* La2O2(O2) [C2/m], N on O's site: the study of a defect (r2SCAN, along one configuration coordinate) FWHM of the defect emission band at 300 K 0.69 eV, HR factor of the defect 15.3
* Ag2CdSiSe3S [Cm, no. 8], substitutional As on the S site (As_S): the study of a defect (r2SCAN+rVV10, along one configuration coordinate) FWHM of the defect emission band at 300 K 0.25 eV, HR factor of the defect 7.3
* fergusonite lutetium niobate, substitutional Mo on the Nb site (Mo_Nb): the study of a defect (r2SCAN, along one configuration coordinate) FWHM of the defect emission band at 300 K 0.66 eV, HR factor of the defect 11.4
* zinc silicate [R-3, no. 148], substitutional In on the Si site (In_Si): the study of a defect (r2SCAN, along one configuration coordinate) FWHM of the defect emission band at 300 K 0.60 eV, HR factor of the defect 18.1
* Mg2Cd2TeSe3 [C2], Cu on Cd's site: the study of a defect (r2SCAN+rVV10, along one configuration coordinate) FWHM of the defect emission band at 300 K 0.25 eV, HR factor of the defect 7.6
* Al4C2SeS [I-4, no. 82], substitutional As on the Se site (As_Se): the study of a defect (r2SCAN, along one configuration coordinate) FWHM of the defect emission band at 300 K 0.32 eV, HR factor of the defect 4.5
* copper cadmium aluminum sulfide CuCdAlS3 [Cm, no. 8], substitutional Fe on the Al site (Fe_Al): the study of a defect (r2SCAN, along one configuration coordinate) FWHM of the defect emission band at 300 K 0.22 eV
* O1-nickel dioxide [P-3m1, no. 164], substitutional Co on the Ni site (Co_Ni): the study of a defect (r2SCAN+rVV10, along one configuration coordinate) FWHM of the defect emission band at 300 K 0.14 eV
* strontium hafnium oxide Sr2HfO4 [P42/ncm, no. 138], substitutional N on the O site (N_O): the study of a defect (r2SCAN, along one configuration coordinate) FWHM of the defect emission band at 300 K 0.69 eV, HR factor of the defect 25.6
* Hf2(CN2)N2 [P-3m1, no. 164], substitutional Ti on the Hf site (Ti_Hf): the study of a defect (r2SCAN, along one configuration coordinate) FWHM of the defect emission band at 300 K 0.56 eV, HR factor of the defect 9.7
* Ba3Te2O9 [P63/mmc, no. 194], substitutional K on the Ba site (K_Ba): the study of a defect (r2SCAN, along one configuration coordinate) FWHM of the defect emission band at 300 K 0.68 eV, HR factor of the defect 22.9
* Mg2Ni3O8 [C2/m], Cu on Ni's site: the study of a defect (r2SCAN, along one configuration coordinate) FWHM of the defect emission band at 300 K 0.31 eV, HR factor of the defect 5.2
* Cu2ZnGeTeS3 [Cm, no. 8], substitutional Rh on the Cu site (Rh_Cu): the study of a defect (r2SCAN, along one configuration coordinate) FWHM of the defect emission band at 300 K 0.20 eV, HR factor of the defect 4.4
* Mg2Si2As3P [C2, no. 5], substitutional Ni on the Si site (Ni_Si): the study of a defect (r2SCAN, along one configuration coordinate) FWHM of the defect emission band at 300 K 0.23 eV, HR factor of the defect 5.5
* β-silicon nitride [P63/m, no. 176], substitutional Ge on the N site (Ge_N): the study of a defect (r2SCAN, along one configuration coordinate) FWHM of the defect emission band at 300 K 0.62 eV, HR factor of the defect 8.7
* zinc azide [P21/c, no. 14], substitutional Ge on the N site (Ge_N): the study of a defect (r2SCAN+rVV10, along one configuration coordinate) FWHM of the defect emission band at 300 K 0.60 eV, HR factor of the defect 15.6